LDA run on InAl3AsSb3 [R3m] finished: energy of formation = -0.21 eV/atom
r2SCAN+rVV10 run on MnScKCl6 [P312] finished: calculated band gap = 3.01 eV